Task: estimate the r2SCAN+U result for Cs2CoSiO4 (Cmc21).
Answer: per-axis rms displacement of Cs atoms from equilibrium at 0 K 0.046 Å, per-axis rms displacement of Co atoms from equilibrium at 0 K 0.046 Å, per-axis rms displacement of Si atoms from equilibrium at 0 K 0.046 Å and per-axis rms displacement of O atoms from equilibrium at 0 K 0.065 Å

Q: What does r²SCAN give for triclinic SrRhF6 (P-1)?
A: The per-axis rms displacement of Sr atoms from equilibrium at 0 K is 0.046 Å, the per-axis rms displacement of Rh atoms from equilibrium at 0 K is 0.035 Å and the per-axis rms displacement of F atoms from equilibrium at 0 K is 0.064 Å.

Task: estimate the r²SCAN result for rhombohedral Li2(BH4)(NH2) (R-3).
Answer: per-axis rms displacement of Li atoms from equilibrium at 0 K 0.097 Å, per-axis rms displacement of B atoms from equilibrium at 0 K 0.083 Å, per-axis rms displacement of N atoms from equilibrium at 0 K 0.077 Å and per-axis rms displacement of H atoms from equilibrium at 0 K 0.164 Å

Q: What does r2SCAN+rVV10 give for monoclinic Rh2Te2IBr (Cm)?
A: The per-axis rms displacement of Rh atoms from equilibrium at 0 K is 0.036 Å, the per-axis rms displacement of Te atoms from equilibrium at 0 K is 0.036 Å, the per-axis rms displacement of I atoms from equilibrium at 0 K is 0.039 Å and the per-axis rms displacement of Br atoms from equilibrium at 0 K is 0.046 Å.

Task: estimate the r²SCAN result for monoclinic CsAs3O8 (C2/c).
Answer: per-axis rms displacement of Cs atoms from equilibrium at 0 K 0.051 Å, per-axis rms displacement of As atoms from equilibrium at 0 K 0.034 Å and per-axis rms displacement of O atoms from equilibrium at 0 K 0.055 Å

Q: What does r²SCAN give for rhabdophane-type yttrium orthophosphate?
A: The per-axis rms displacement of Y atoms from equilibrium at 0 K is 0.036 Å, the per-axis rms displacement of P atoms from equilibrium at 0 K is 0.040 Å and the per-axis rms displacement of O atoms from equilibrium at 0 K is 0.059 Å.

Q: What does r²SCAN give for Rh2O3(II)-type aluminium oxide?
A: The per-axis rms displacement of Al atoms from equilibrium at 0 K is 0.042 Å and the per-axis rms displacement of O atoms from equilibrium at 0 K is 0.047 Å.

Q: What does r2SCAN+rVV10 give for trigonal Cs2ThCl6 (P-3m1)?
A: The per-axis rms displacement of Cs atoms from equilibrium at 0 K is 0.052 Å, the per-axis rms displacement of Th atoms from equilibrium at 0 K is 0.037 Å and the per-axis rms displacement of Cl atoms from equilibrium at 0 K is 0.070 Å.

Q: What does r²SCAN give for monoclinic CuAlTeS (Cc)?
A: The per-axis rms displacement of Cu atoms from equilibrium at 0 K is 0.053 Å, the per-axis rms displacement of Al atoms from equilibrium at 0 K is 0.053 Å, the per-axis rms displacement of Te atoms from equilibrium at 0 K is 0.038 Å and the per-axis rms displacement of S atoms from equilibrium at 0 K is 0.050 Å.

Q: What does r²SCAN give for tetragonal palladium monoselenide (P4_2/m)?
A: The per-axis rms displacement of Pd atoms from equilibrium at 0 K is 0.038 Å and the per-axis rms displacement of Se atoms from equilibrium at 0 K is 0.038 Å.

Q: What does r²SCAN give for monoclinic K2S2O5 (P2_1/m)?
A: The per-axis rms displacement of K atoms from equilibrium at 0 K is 0.065 Å, the per-axis rms displacement of S atoms from equilibrium at 0 K is 0.055 Å and the per-axis rms displacement of O atoms from equilibrium at 0 K is 0.079 Å.

Task: estimate the r²SCAN result for monoclinic ZnMnGa4S8 (C2).
Answer: per-axis rms displacement of Zn atoms from equilibrium at 0 K 0.048 Å, per-axis rms displacement of Mn atoms from equilibrium at 0 K 0.050 Å, per-axis rms displacement of Ga atoms from equilibrium at 0 K 0.044 Å and per-axis rms displacement of S atoms from equilibrium at 0 K 0.052 Å

Q: What does r2SCAN+U give for orthorhombic YVO3 (Pnma)?
A: The per-axis rms displacement of Y atoms from equilibrium at 0 K is 0.036 Å, the per-axis rms displacement of V atoms from equilibrium at 0 K is 0.036 Å and the per-axis rms displacement of O atoms from equilibrium at 0 K is 0.053 Å.

Q: What does r²SCAN give for monoclinic AgZn3(CO3)4 (C2)?
A: The per-axis rms displacement of Ag atoms from equilibrium at 0 K is 0.041 Å, the per-axis rms displacement of Zn atoms from equilibrium at 0 K is 0.043 Å, the per-axis rms displacement of C atoms from equilibrium at 0 K is 0.051 Å and the per-axis rms displacement of O atoms from equilibrium at 0 K is 0.060 Å.

Q: What does r2SCAN+U give for monoclinic Zn3MnF8 (Cm)?
A: The per-axis rms displacement of Zn atoms from equilibrium at 0 K is 0.044 Å, the per-axis rms displacement of Mn atoms from equilibrium at 0 K is 0.047 Å and the per-axis rms displacement of F atoms from equilibrium at 0 K is 0.071 Å.

Q: What does r²SCAN give for orthorhombic Mg2ZnSb2 (Ibam)?
A: The per-axis rms displacement of Mg atoms from equilibrium at 0 K is 0.070 Å, the per-axis rms displacement of Zn atoms from equilibrium at 0 K is 0.053 Å and the per-axis rms displacement of Sb atoms from equilibrium at 0 K is 0.044 Å.

Q: What does r2SCAN+U give for double perovskite Sr2CoNbO6 (Fm-3m)?
A: The per-axis rms displacement of Sr atoms from equilibrium at 0 K is 0.040 Å, the per-axis rms displacement of Co atoms from equilibrium at 0 K is 0.032 Å, the per-axis rms displacement of Nb atoms from equilibrium at 0 K is 0.030 Å and the per-axis rms displacement of O atoms from equilibrium at 0 K is 0.057 Å.

Q: What does r²SCAN give for trigonal Ti3O (P312)?
A: The per-axis rms displacement of Ti atoms from equilibrium at 0 K is 0.040 Å and the per-axis rms displacement of O atoms from equilibrium at 0 K is 0.052 Å.

Q: What does r²SCAN give for Ca2ZnAs2 (Cmc21)?
A: The per-axis rms displacement of Ca atoms from equilibrium at 0 K is 0.053 Å, the per-axis rms displacement of Zn atoms from equilibrium at 0 K is 0.048 Å and the per-axis rms displacement of As atoms from equilibrium at 0 K is 0.043 Å.

Q: What does r²SCAN give for orthorhombic CaTe2O5 (Pbcn)?
A: The per-axis rms displacement of Ca atoms from equilibrium at 0 K is 0.048 Å, the per-axis rms displacement of Te atoms from equilibrium at 0 K is 0.039 Å and the per-axis rms displacement of O atoms from equilibrium at 0 K is 0.068 Å.

Q: What does r²SCAN give for trigonal LaTiSbO6 (P312)?
A: The per-axis rms displacement of La atoms from equilibrium at 0 K is 0.037 Å, the per-axis rms displacement of Ti atoms from equilibrium at 0 K is 0.041 Å, the per-axis rms displacement of Sb atoms from equilibrium at 0 K is 0.031 Å and the per-axis rms displacement of O atoms from equilibrium at 0 K is 0.057 Å.

Q: What does r²SCAN give for monoclinic Sc3NiSi3 (C2/m)?
A: The per-axis rms displacement of Sc atoms from equilibrium at 0 K is 0.044 Å, the per-axis rms displacement of Ni atoms from equilibrium at 0 K is 0.044 Å and the per-axis rms displacement of Si atoms from equilibrium at 0 K is 0.048 Å.

Task: estimate the r2SCAN+U result for spessartine (Mn3Al2Si3O12).
Answer: per-axis rms displacement of Mn atoms from equilibrium at 0 K 0.046 Å, per-axis rms displacement of Al atoms from equilibrium at 0 K 0.042 Å, per-axis rms displacement of Si atoms from equilibrium at 0 K 0.038 Å and per-axis rms displacement of O atoms from equilibrium at 0 K 0.052 Å

Q: What does r2SCAN+rVV10 give for orthorhombic Sr2ZnP2 (Ibam)?
A: The per-axis rms displacement of Sr atoms from equilibrium at 0 K is 0.044 Å, the per-axis rms displacement of Zn atoms from equilibrium at 0 K is 0.046 Å and the per-axis rms displacement of P atoms from equilibrium at 0 K is 0.053 Å.

Task: estimate the r²SCAN result for cubic barium indium tantalate (Fm-3m).
Answer: per-axis rms displacement of Ba atoms from equilibrium at 0 K 0.036 Å, per-axis rms displacement of In atoms from equilibrium at 0 K 0.030 Å, per-axis rms displacement of Ta atoms from equilibrium at 0 K 0.026 Å and per-axis rms displacement of O atoms from equilibrium at 0 K 0.061 Å

Task: estimate the r²SCAN result for orthorhombic BiCu2O2(AsO4) (Pnma).
Answer: per-axis rms displacement of Bi atoms from equilibrium at 0 K 0.032 Å, per-axis rms displacement of Cu atoms from equilibrium at 0 K 0.041 Å, per-axis rms displacement of As atoms from equilibrium at 0 K 0.035 Å and per-axis rms displacement of O atoms from equilibrium at 0 K 0.059 Å

Q: What does r²SCAN give for hexagonal strontium monoaluminate (P6_3)?
A: The per-axis rms displacement of Sr atoms from equilibrium at 0 K is 0.044 Å, the per-axis rms displacement of Al atoms from equilibrium at 0 K is 0.044 Å and the per-axis rms displacement of O atoms from equilibrium at 0 K is 0.061 Å.

Task: estimate the r2SCAN+rVV10 result for orthorhombic Ba2ZnP2 (Ibam).
Answer: per-axis rms displacement of Ba atoms from equilibrium at 0 K 0.041 Å, per-axis rms displacement of Zn atoms from equilibrium at 0 K 0.047 Å and per-axis rms displacement of P atoms from equilibrium at 0 K 0.055 Å

Q: What does r2SCAN+U+rVV10 give for Mg3CoCl8 (R-3m)?
A: The per-axis rms displacement of Mg atoms from equilibrium at 0 K is 0.061 Å, the per-axis rms displacement of Co atoms from equilibrium at 0 K is 0.050 Å and the per-axis rms displacement of Cl atoms from equilibrium at 0 K is 0.056 Å.

Q: What does r²SCAN give for hexagonal Cu4(NH3)(CN2)2 (P6_3mc)?
A: The per-axis rms displacement of Cu atoms from equilibrium at 0 K is 0.053 Å, the per-axis rms displacement of C atoms from equilibrium at 0 K is 0.062 Å, the per-axis rms displacement of N atoms from equilibrium at 0 K is 0.068 Å and the per-axis rms displacement of H atoms from equilibrium at 0 K is 0.150 Å.

Q: What does r²SCAN give for CaC2-type yttrium dicarbide?
A: The per-axis rms displacement of Y atoms from equilibrium at 0 K is 0.039 Å and the per-axis rms displacement of C atoms from equilibrium at 0 K is 0.060 Å.

Task: estimate the r2SCAN+rVV10 result for monoclinic CuSe2Br (P2_1/c).
Answer: per-axis rms displacement of Cu atoms from equilibrium at 0 K 0.054 Å, per-axis rms displacement of Se atoms from equilibrium at 0 K 0.047 Å and per-axis rms displacement of Br atoms from equilibrium at 0 K 0.052 Å